Relaxed structures from a DFT study of interstitial H near the interface of amorphous SiO2 on monolayer MoS2

They can include metastable forms and reference structures, such as a clean host or a free molecule. Learned potentials proposed many of the starting structures, and made any amorphous part.

A periodic cell (H17Mo32O172S64Si82, charge +1), relaxed in HSE06+D3(BJ):
367
Lattice="12.6898 10.9897 0 -12.6898 10.9897 0 0 0 22.2049" pbc="T T T"
S -0.841 2.855 1.502
S 2.327 2.863 1.504
S -5.601 5.592 1.516
S -2.42 5.598 1.513
S 0.748 5.608 1.512
S 3.916 5.601 1.515
S -7.187 8.344 1.511
S -0.846 8.344 1.518
S 5.504 8.349 1.515
S -4.008 8.352 1.508
S 8.682 8.354 1.511
S -11.951 11.095 1.508
S -8.779 11.099 1.501
S -5.602 11.097 1.503
S -2.425 11.09 1.506
S 0.745 11.097 1.517
S 3.912 11.1 1.513
S 7.084 11.098 1.509
S 10.262 11.09 1.506
S -7.182 13.847 1.506
S -4.008 13.839 1.508
S -0.838 13.844 1.51
S 2.329 13.85 1.514
S 5.504 13.845 1.513
S 8.677 13.84 1.508
S -5.598 16.583 1.515
S -2.417 16.587 1.517
S 0.747 16.593 1.518
S 3.914 16.585 1.517
S -0.848 19.332 1.519
S 2.339 19.332 1.546
S 2.342 8.349 1.55
Mo 0.745 1.938 3.041
Mo -4.008 4.679 3.047
Mo -0.839 4.688 3.043
Mo -5.59 7.43 3.041
Mo -2.431 7.43 3.05
Mo 7.1 7.431 3.042
Mo -10.362 10.19 3.049
Mo -7.191 10.187 3.039
Mo -4.018 10.175 3.041
Mo 5.5 10.187 3.049
Mo 8.67 10.177 3.044
Mo -8.774 12.934 3.035
Mo -5.597 12.927 3.043
Mo -2.426 12.923 3.046
Mo 3.917 12.932 3.048
Mo 7.091 12.928 3.048
Mo 10.263 12.925 3.043
Mo -7.188 15.673 3.049
Mo -4.007 15.668 3.047
Mo -0.844 21.168 3.05
Mo 2.331 4.687 3.052
Mo 0.74 7.431 3.058
Mo 3.923 7.424 3.058
Mo -0.843 10.177 3.05
Mo 2.331 10.191 3.062
Mo 0.746 12.928 3.051
Mo -0.839 15.676 3.051
Mo 2.331 15.676 3.059
Mo 5.501 15.672 3.053
Mo -2.431 18.42 3.052
Mo 0.738 18.42 3.059
Mo 3.922 18.412 3.055
S -0.837 2.861 4.562
S 2.331 2.851 4.58
S -5.593 5.599 4.582
S -2.428 5.596 4.582
S 0.74 5.598 4.592
S 3.919 5.593 4.592
S -7.176 8.345 4.564
S -4.017 8.347 4.582
S -0.848 8.347 4.592
S 2.332 8.35 4.594
S 5.517 8.343 4.569
S 8.672 8.348 4.583
S -11.948 11.102 4.586
S -8.778 11.116 4.569
S -5.604 11.096 4.579
S -2.44 11.084 4.568
S 0.739 11.101 4.595
S 3.917 11.112 4.586
S 7.088 11.098 4.585
S 10.249 11.089 4.569
S -7.186 13.839 4.581
S -4.01 13.836 4.585
S -0.839 13.847 4.571
S 2.332 13.841 4.591
S 5.505 13.841 4.589
S 8.682 13.838 4.586
S -5.593 16.588 4.581
S -2.43 16.586 4.585
S 0.739 16.589 4.598
S 3.92 16.585 4.596
S -0.848 19.338 4.593
S 2.332 19.343 4.589
H -7.81 9.093 6.573
H 4.918 8.956 6.662
O -1.384 1.316 7.087
O -1.659 12.385 7.118
H -0.85 6.636 7.162
O -8.045 9.755 7.233
H -0.841 17.668 7.189
O 4.613 9.601 7.307
H -1.76 11.477 7.41
H 10.657 11.654 7.356
O -1.68 3.934 7.672
H -2.447 8.278 7.713
O 9.643 9.048 7.718
O -1.711 14.938 7.68
H -2.487 19.247 7.694
O -1.595 6.61 7.767
O -2.973 9.091 7.773
O -1.606 17.617 7.766
O 0.688 2.733 7.914
O 0.617 13.668 7.903
Si -0.944 2.542 8.021
O -5.476 9.822 8.016
O 7.187 9.851 8.001
Si -1.012 13.528 8.042
Si -7.018 10.055 8.42
Si 5.644 10.12 8.424
Si -1.813 5.24 8.627
Si -1.814 16.247 8.623
Si 8.391 9.047 8.726
O 5.318 11.675 8.699
Si -4.25 9.044 8.752
H -6.487 14.092 8.773
O -7.306 11.62 8.853
O -9.556 13.094 8.903
O 3.083 13.089 8.853
O 7.938 7.537 9.136
Si 1.551 2.308 9.218
O -3.3 5.307 9.233
O -4.658 7.538 9.155
Si 1.533 13.282 9.194
O -3.319 16.32 9.216
O -6.001 5.343 9.499
Si 4.543 12.818 9.515
O -7.135 14.088 9.489
O 5.427 14.152 9.472
O -5.997 16.269 9.52
O -1.259 2.201 9.594
Si -8.176 12.707 9.607
O -1.295 13.204 9.625
O 0.947 0.883 9.748
O -0.655 5.102 9.747
O -7.286 9.135 9.706
Si -4.606 6.078 9.811
O 5.479 9.303 9.804
O 0.911 11.867 9.756
O -0.68 16.112 9.757
Si -4.603 17.094 9.81
O -3.967 9.83 10.132
O 8.752 9.782 10.113
O 4.095 5.069 10.323
O 1.302 14.419 10.345
Si 5.553 15.519 10.307
O 4.143 16.288 10.275
Si -0.534 1.019 10.436
O 1.346 3.437 10.371
O 1.693 6.014 10.424
O -1.508 10.731 10.425
O 11.198 10.713 10.41
Si -7.099 15.561 10.438
O 1.668 17.003 10.44
Si -0.548 12.03 10.461
Si 0.605 4.845 10.704
O 3.764 7.581 10.707
Si 0.593 15.83 10.702
O 3.523 18.74 10.87
Si 4.547 8.928 11.04
Si -8.181 8.978 11.022
Si 9.697 10.665 11.04
Si 3.147 6.168 11.078
Si -3 10.686 11.06
O 9.114 12.185 11.122
O 4.384 12.481 11.087
Si 3.123 17.212 11.094
O -9.116 10.29 11.2
O -3.584 12.21 11.154
O -8.264 12.674 11.199
O 3.451 10.078 11.315
O -4.528 6.032 11.427
O -4.551 17.028 11.421
O 5.859 15.332 11.892
O -0.226 1.42 11.974
O -2.092 5.927 12.003
O -0.245 12.423 12.001
O -6.775 15.33 11.977
O -2.113 16.964 12
Si 3.738 11.447 12.136
O -3.508 3.621 12.186
Si -8.915 11.546 12.197
O -3.515 14.638 12.205
O 0.221 4.971 12.284
O 5.511 8.744 12.33
O -7.173 8.837 12.28
O 0.183 15.956 12.28
Si -3.504 5.239 12.381
Si -4.041 13.119 12.412
O 7.001 13.121 12.409
Si 8.621 13.103 12.367
Si -3.508 16.26 12.389
O 0.746 10.035 12.523
O 9.727 10.055 12.544
O -5.669 13.132 12.466
O 0.814 21.031 12.529
O -2.971 10.072 12.561
O 3.123 5.921 12.676
O -10.317 12.135 12.697
O 2.363 12.083 12.678
O 3.095 16.9 12.689
O -0.148 7.577 12.76
O -0.138 18.579 12.761
Si -0.777 6.099 12.914
Si -11.842 11.626 12.892
Si 0.836 11.616 12.895
Si -0.783 17.106 12.907
Si 6.079 14.267 13.079
Si -6.57 14.256 13.186
O 4.777 11.04 13.311
O -7.909 11.075 13.362
Si 0.703 8.736 13.477
Si -6.879 9.822 13.534
Si 5.802 9.802 13.529
O 7.314 10.324 13.526
Si 0.717 19.732 13.487
O -5.374 10.366 13.555
O 2.215 8.174 13.703
O -3.575 12.31 13.748
O 9.089 12.294 13.709
O 4.69 13.744 13.73
O 2.215 19.161 13.748
Si -3.812 10.689 13.812
Si 8.867 10.678 13.784
O -7.978 13.758 13.797
O -3.772 5.549 13.93
O -3.797 16.573 13.93
Si 2.784 6.7 14.061
Si 2.773 17.671 14.074
O 6.906 14.871 14.342
O 0.424 0.859 14.418
O 0.428 11.83 14.429
O -5.75 14.856 14.439
O -1.265 16.963 14.448
O -1.244 5.957 14.457
O 1.625 5.968 14.94
O 4.163 6.796 14.908
O -7.135 9.026 14.893
O 5.548 9.058 14.924
O 0.083 9.245 14.895
O 4.15 17.771 14.927
O 0.063 20.259 14.883
O 1.612 16.942 14.956
Si -2.745 6.014 15.082
Si -2.759 17.021 15.085
O -3.312 10.06 15.187
O 9.371 10.063 15.169
Si 4.106 13.811 15.246
O 2.87 3.833 15.296
Si -8.582 13.829 15.313
O 2.849 14.788 15.262
O -3.321 7.455 15.521
O -3.332 18.453 15.54
Si 0.306 10.7 15.581
Si 0.284 21.713 15.573
Si -7.852 7.926 15.83
Si 4.845 7.931 15.832
O -9.07 12.379 15.803
O 3.635 12.362 15.766
Si 6.807 14.641 15.943
Si 1.828 4.798 16.048
Si -5.873 14.632 16.047
Si 1.832 15.754 16.041
O 5.237 14.401 16.249
O -2.723 4.992 16.326
Si -3.425 8.873 16.274
Si 9.259 8.895 16.272
O -7.45 14.405 16.322
O -2.736 15.981 16.314
O -11.03 10.703 16.406
O 1.687 10.683 16.404
O 7.637 13.319 16.407
O 0.542 3.906 16.504
O -0.88 11.162 16.526
O 11.785 11.199 16.506
O -5.059 13.304 16.504
O 0.545 14.871 16.518
O 3.696 8.647 16.709
O -8.989 8.685 16.689
O -5.276 4.889 16.798
O -6.743 7.368 16.882
O 5.963 7.36 16.87
O -5.265 15.869 16.893
Si -10.001 11.795 16.988
Si 2.722 11.784 16.964
O -4.823 9.101 17.081
O 7.863 9.119 17.084
O -2.166 8.896 17.262
O -2.168 19.913 17.255
O 2.443 5.431 17.407
O 2.47 16.376 17.398
Si -3.806 4.883 17.524
O -3.031 12.059 17.62
O 9.626 12.072 17.601
Si -3.764 15.874 17.558
O 1.895 2 17.719
O 1.929 12.973 17.705
Si 8.389 13.064 17.831
Si 0.63 3.01 17.881
Si -6.003 8.372 17.942
Si 6.695 8.363 17.937
Si -1.477 11.767 17.889
Si 11.182 11.799 17.869
Si -4.247 13.061 17.901
Si 0.66 13.972 17.889
O -9.064 11.015 18.038
O 3.664 11.006 18.012
Si -8.822 9.416 18.126
Si 3.873 9.406 18.131
O -0.703 2.174 18.216
O -0.663 13.124 18.241
O -3.699 3.497 18.339
O -3.622 14.487 18.365
O -3.509 6.109 18.499
O -7.234 9.283 18.528
O 5.459 9.256 18.538
O -3.439 17.101 18.521
O -0.012 8.442 18.703
Si -1.519 9.035 18.734
O -0.01 19.468 18.692
Si -1.518 20.059 18.725
H 6.794 11.783 18.781
H -5.778 11.774 18.94
Si 2.113 5.22 18.999
O -1.391 10.632 19.049
O 11.291 10.668 19.032
O 7.366 12.53 18.959
Si 2.124 16.199 18.988
O 0.995 4.032 19.08
O -9.951 8.786 19.085
O 2.733 8.808 19.098
O -5.23 12.548 19.072
O 1.029 14.991 19.089
O -5.263 7.787 19.249
O 7.447 7.762 19.229
H 3.931 4.06 19.602
O 1.53 6.562 19.643
Si 1.32 8.16 19.599
H 3.976 15.113 19.617
O 1.498 17.542 19.592
Si 1.316 19.143 19.58
Si -3.797 7.197 19.657
O -2.568 8.264 19.71
Si -3.769 18.199 19.66
O -2.56 19.287 19.709
O 3.454 4.859 19.822
O 3.463 15.889 19.836
O 0.948 8.78 21.034
O 0.956 19.744 21.026
O -3.874 6.548 21.123
O -3.852 17.564 21.131
H -4.676 6.101 21.399
H -4.656 17.12 21.407
H 1.599 8.718 21.739
H 1.607 19.662 21.73

A periodic cell (H17Mo32O172S64Si82, net moment 1 μB), relaxed in HSE06+D3(BJ):
367
Lattice="12.6898 10.9897 0 -12.6898 10.9897 0 0 0 22.2049" pbc="T T T"
S -0.754 2.796 1.539
S -5.515 5.534 1.535
S -2.333 5.538 1.542
S -7.103 8.287 1.536
S -3.925 8.292 1.536
S -0.766 8.278 1.548
S 2.392 8.302 1.538
S 5.616 8.303 1.506
S 8.762 8.289 1.541
S -11.866 11.036 1.542
S -8.696 11.041 1.54
S -5.522 11.036 1.537
S -2.348 11.03 1.53
S 0.813 11.045 1.525
S 3.994 11.046 1.516
S 7.179 11.046 1.519
S 10.347 11.03 1.529
S -3.934 13.781 1.542
S -0.765 13.787 1.526
S 2.407 13.795 1.522
S 5.591 13.79 1.522
S 8.767 13.782 1.528
S -2.35 16.527 1.543
S 0.825 16.537 1.532
S 3.997 16.53 1.532
S -0.771 19.271 1.544
S 2.412 2.809 1.563
S 0.844 5.534 1.571
S 3.998 5.528 1.608
S -7.103 13.794 1.564
S -5.532 16.511 1.573
S 2.42 19.277 1.567
Mo 4.007 7.427 3.011
Mo 0.822 1.87 3.083
Mo -3.926 4.619 3.069
Mo -0.759 4.625 3.084
Mo 2.406 4.607 3.14
Mo -5.509 7.369 3.064
Mo -2.351 7.37 3.078
Mo 0.819 7.369 3.093
Mo 7.183 7.369 3.078
Mo -10.279 10.126 3.083
Mo -7.108 10.121 3.074
Mo -3.936 10.113 3.07
Mo -0.762 10.12 3.071
Mo 2.403 10.141 3.061
Mo 5.59 10.137 3.051
Mo 8.753 10.119 3.065
Mo -8.691 12.861 3.085
Mo -5.511 12.857 3.084
Mo -2.345 12.863 3.071
Mo 0.825 12.873 3.061
Mo 3.998 12.877 3.051
Mo 7.176 12.871 3.062
Mo 10.344 12.863 3.07
Mo -7.1 15.594 3.137
Mo -3.926 15.605 3.088
Mo -0.759 15.618 3.067
Mo 2.411 15.617 3.07
Mo 5.583 15.613 3.067
Mo -2.35 18.36 3.079
Mo 0.819 18.359 3.079
Mo 4.004 18.352 3.076
Mo -0.763 21.104 3.075
S -0.765 2.795 4.6
S 2.399 2.753 4.635
S -5.514 5.536 4.602
S -2.355 5.536 4.611
S 0.801 5.549 4.643
S -7.093 8.276 4.593
S -3.938 8.284 4.61
S -0.769 8.294 4.619
S 2.426 8.303 4.595
S 5.587 8.296 4.576
S 8.756 8.294 4.612
S -11.873 11.028 4.62
S -8.693 11.037 4.614
S -5.516 11.023 4.614
S -2.355 11.025 4.593
S 0.824 11.048 4.606
S 7.167 11.044 4.599
S 10.33 11.025 4.593
S 3.997 11.057 4.582
S -7.09 13.742 4.635
S -3.919 13.769 4.622
S -0.753 13.791 4.587
S 2.415 13.782 4.599
S 5.584 13.78 4.599
S 8.759 13.778 4.607
S -5.492 16.539 4.634
S -2.34 16.526 4.612
S 0.823 16.526 4.613
S 4.001 16.522 4.61
S -0.765 19.275 4.618
S 2.413 19.274 4.613
S 4.001 5.399 4.805
H 3.999 4.41 5.763
H -7.794 8.849 6.743
H 4.928 8.911 6.676
O -1.561 1.384 7.108
O -1.573 12.384 7.103
H -0.848 6.709 7.242
H -0.842 17.703 7.25
O -8.086 9.564 7.315
O 4.615 9.575 7.296
H -1.898 11.557 7.463
H 10.769 11.563 7.472
O -1.713 3.972 7.678
H -2.489 8.312 7.706
O -3.027 9.118 7.741
O 9.669 9.119 7.749
O -1.708 14.965 7.677
H -2.483 19.303 7.714
O -1.639 6.648 7.782
O -1.636 17.641 7.785
O 0.628 2.733 7.91
O 0.63 13.719 7.909
Si -1.002 2.568 8.039
O -5.517 9.852 8.001
O 7.179 9.853 8.002
Si -1 13.56 8.038
Si -7.06 10.095 8.435
Si 5.633 10.096 8.426
Si -1.851 5.273 8.636
Si -1.848 16.263 8.637
Si -4.296 9.077 8.735
Si 8.395 9.076 8.738
O -7.42 11.647 8.699
O 5.279 11.645 8.708
O -9.601 13.135 8.863
O 3.092 13.128 8.868
O -4.7 7.565 9.139
O 7.99 7.563 9.138
Si 1.534 2.329 9.203
O -3.348 5.332 9.226
Si 1.538 13.317 9.201
O -3.346 16.321 9.226
O -6.058 5.385 9.498
Si -8.143 12.821 9.516
Si 4.552 12.821 9.517
O -7.199 14.118 9.454
O 5.497 14.117 9.455
O -6.055 16.37 9.498
O -1.301 2.232 9.614
O -1.3 13.222 9.612
O 0.911 0.909 9.748
O 0.911 11.898 9.748
O -0.695 5.142 9.755
Si -4.651 6.111 9.802
O -7.212 9.287 9.819
O 5.469 9.273 9.801
O -0.694 16.132 9.758
Si -4.649 17.099 9.803
O -3.971 9.842 10.116
O 8.719 9.836 10.123
O 4.071 5.145 10.266
Si -7.147 15.49 10.296
Si 5.543 15.489 10.295
O 4.07 16.129 10.271
Si -0.556 1.058 10.449
O 1.292 3.457 10.357
O 1.657 6.04 10.436
O -1.513 10.748 10.415
O 11.177 10.746 10.415
Si -0.554 12.049 10.448
O 1.294 14.446 10.355
O 1.657 17.032 10.438
Si 0.577 4.869 10.701
O 3.673 7.644 10.742
Si 0.58 15.857 10.701
O 3.679 18.631 10.733
Si 4.523 8.947 11.043
Si -3.011 10.703 11.046
Si 9.68 10.699 11.049
Si 3.135 6.182 11.058
Si -8.168 8.946 11.05
O -3.586 12.225 11.14
O 9.105 12.222 11.142
O -8.303 12.527 11.097
O 4.394 12.531 11.1
Si 3.137 17.172 11.057
O -9.234 10.133 11.3
O 3.462 10.137 11.295
O -4.565 6.057 11.418
O -4.564 17.045 11.419
O -6.827 15.34 11.883
O 5.867 15.339 11.882
O -0.252 1.452 11.989
O -2.128 5.972 12
O -0.25 12.442 11.988
O -2.127 16.961 12.002
Si -8.954 11.487 12.139
Si 3.741 11.489 12.137
O -3.53 3.655 12.202
O -3.531 14.646 12.205
O 0.178 4.99 12.282
O -7.212 8.77 12.349
O 5.488 8.776 12.336
O 0.18 15.977 12.283
Si -3.535 5.277 12.376
O -5.698 13.138 12.437
Si -4.078 13.133 12.388
O 6.994 13.135 12.439
Si 8.613 13.132 12.388
Si -3.534 16.267 12.378
O -2.986 10.083 12.546
O 0.749 10.059 12.516
O 0.746 21.048 12.519
O 9.71 10.083 12.551
O 3.105 5.931 12.666
O -10.335 12.118 12.675
O 2.359 12.118 12.673
O 3.109 16.927 12.666
O -0.17 7.605 12.754
O -0.168 18.593 12.757
Si -0.805 6.129 12.905
Si -11.861 11.641 12.885
Si 0.833 11.642 12.882
Si -0.802 17.116 12.906
Si -6.622 14.292 13.086
Si 6.069 14.29 13.084
O -7.927 11.075 13.323
O 4.766 11.073 13.322
Si 0.692 8.758 13.467
Si -6.911 9.829 13.541
Si 5.784 9.828 13.535
O -5.396 10.348 13.541
O 7.299 10.349 13.543
Si 0.692 19.747 13.47
O 2.198 8.191 13.701
O -3.613 12.318 13.727
O 9.081 12.319 13.728
O -8.014 13.773 13.735
O 4.676 13.771 13.732
O 2.199 19.184 13.705
Si -3.841 10.7 13.79
Si 8.854 10.701 13.793
O -3.808 5.591 13.924
O -3.806 16.583 13.926
Si 2.768 6.711 14.041
Si 2.771 17.704 14.042
O 0.418 0.868 14.42
O 0.423 11.858 14.417
O -5.807 14.909 14.351
O 6.882 14.906 14.351
O -1.275 5.989 14.45
O -1.272 16.975 14.451
O 1.606 5.981 14.925
O 4.137 6.819 14.908
O -7.169 9.093 14.941
O 5.526 9.084 14.931
O 0.065 9.273 14.882
O 1.609 16.972 14.925
O 4.14 17.812 14.909
O 0.064 20.261 14.886
Si -2.775 6.043 15.075
Si -2.771 17.033 15.076
O -3.337 10.08 15.172
O 9.359 10.081 15.177
Si -8.6 13.837 15.248
Si 4.088 13.834 15.245
O 2.837 3.828 15.259
O 2.835 14.815 15.253
O -3.351 7.477 15.532
O -3.342 18.468 15.533
Si 0.285 10.728 15.566
Si 0.286 21.717 15.569
Si -7.874 7.955 15.835
Si 4.817 7.954 15.83
O -9.076 12.39 15.767
O 3.61 12.387 15.763
Si 6.785 14.667 15.95
Si 1.813 4.801 16.018
Si -5.902 14.67 15.95
Si 1.815 15.789 16.015
O -2.753 5.011 16.313
Si -3.448 8.904 16.267
Si 9.247 8.904 16.27
O -7.471 14.423 16.258
O 5.216 14.419 16.257
O -2.75 16.002 16.316
O -11.026 10.709 16.4
O 1.658 10.71 16.404
O -5.069 13.348 16.406
O 7.618 13.345 16.407
O 0.525 3.918 16.492
O -0.906 11.197 16.503
O 11.79 11.193 16.513
O 0.525 14.909 16.489
O -9.023 8.671 16.718
O 3.67 8.676 16.709
O -5.3 4.91 16.815
O -5.297 15.903 16.815
O -6.758 7.388 16.881
O 5.931 7.387 16.877
Si -9.996 11.813 16.959
Si 2.691 11.813 16.958
O -4.839 9.13 17.088
O 7.852 9.127 17.087
O -2.181 8.93 17.248
O -2.181 19.919 17.257
O 2.442 5.428 17.377
O 2.447 16.412 17.375
Si -3.822 4.906 17.522
Si -3.819 15.897 17.524
O -3.065 12.101 17.576
O 9.627 12.103 17.572
O 1.895 2.015 17.694
O 1.896 13.007 17.692
Si -4.303 13.087 17.821
Si 8.386 13.085 17.821
Si 0.629 3.021 17.864
Si -6.019 8.391 17.941
Si 6.67 8.39 17.937
Si -1.514 11.81 17.857
Si 11.176 11.811 17.862
Si 0.629 14.011 17.861
O -9.056 11.039 18.013
O 3.633 11.039 18.011
Si -8.839 9.439 18.132
Si 3.851 9.439 18.126
O -0.7 2.18 18.212
O -0.7 13.169 18.207
O -3.707 3.518 18.335
O -3.705 14.508 18.336
O -3.512 6.129 18.498
O -7.25 9.298 18.534
O 5.439 9.298 18.529
O -3.51 17.119 18.501
O -0.029 8.501 18.703
Si -1.542 9.082 18.72
O -0.033 19.497 18.727
Si -1.547 20.074 18.732
H -5.887 11.793 18.771
H 6.806 11.789 18.773
Si 2.103 5.241 18.967
O -1.431 10.682 19.026
O 11.252 10.686 19.034
O -5.316 12.54 18.952
O 7.377 12.536 18.954
Si 2.105 16.228 18.963
O 0.997 4.042 19.063
O -9.975 8.846 19.11
O 2.716 8.841 19.101
O 0.995 15.032 19.061
O -5.277 7.798 19.245
O 7.409 7.795 19.242
H 3.951 4.133 19.566
O 1.499 6.585 19.588
Si 1.302 8.185 19.588
H 3.952 15.119 19.566
O 1.502 17.573 19.582
Si 1.305 19.173 19.599
Si -3.804 7.222 19.651
O -2.586 8.302 19.696
Si -3.809 18.211 19.654
O -2.593 19.293 19.705
O 3.444 4.908 19.804
O 3.443 15.893 19.804
O 0.938 8.767 21.041
O -3.86 6.577 21.119
O -3.875 17.564 21.121
O 0.957 19.738 21.063
H -4.645 6.106 21.403
H -4.663 17.094 21.398
H 1.587 8.679 21.747
H 1.623 19.649 21.753
